r²SCAN run on Ca1 Cd1 Sn1 [P63/mmc, No. 194] finished: lowest optical phonon frequency at Γ (imaginary shown as negative) = -81.08 cm^-1
DFT-LDA run on Ca2Mo2NO5 [P4/mmm] finished: density of electronic states g(E) within roughly 0.2 eV on either side of the Fermi level = 0.234 states/eV per atom
r2SCAN+SOC run on yttrium monoselenide (YSe) [Fm-3m, No. 225], cell parameters taken from YPo finished: density of electronic states g(E) within roughly 0.2 eV on either side of the Fermi level = 0.770 states/eV per atom, Fermi velocity averaged over the Fermi surface = 6.011 10⁵ m/s
rMS-RPBEl run on Al1 Mn3 Ta2 [P4/mmm, No. 123], (110)-plane biaxial strain: -3.6%, cell clamped out of plane finished: magnetic moment per atom = 0.26 μB per atom